DFT results

When the (001) surface of MnWO4 [P2/c] (7.5 Å film) is calculated with r²SCAN, the magnetic moment per atom is 0.83 μB per atom.